First-principles data

At the transition-state theory on r2SCAN+rVV10 level, the etch step (*O)3SiF + CH3F(g) → (*O)2SiF2 + *OCH3 (CH3F breaking the Si-O back bond) on amorphous SiO2 with a surface F coverage of 4.1 nm⁻² (cleavage of the 1.61 Å bond of the Si initially coordinated by F at 1.56 Å and O at 1.61, 1.62 and 1.64 Å, cell area 1.45 nm²) (remark: this method missed its lab check on barriers; one patch of a glass that a learned potential made; one site of one small amorphous model; other bonds change too; the surface is metastable, as it has a lower form) shows a log10 of the rate of crossing the barrier in s⁻¹ (from the gas at 1 Torr, per free site, 25 °C) of -36.7, a log10 of the rate of crossing the barrier in s⁻¹ (from the gas at 1 Torr, per free site, 250 °C) of -20.1, a log10 of the rate of crossing the barrier in s⁻¹ (from the gas at 1 Torr, per free site, 600 °C) of -11.0, a log10 of the rate constant of crossing the barrier in s⁻¹ (from the adsorbed state, 25 °C) of -31.8, a log10 of the rate constant of crossing the barrier in s⁻¹ (from the adsorbed state, 250 °C) of -13.1 and a log10 of the rate constant of crossing the barrier in s⁻¹ (from the adsorbed state, 600 °C) of -3.1.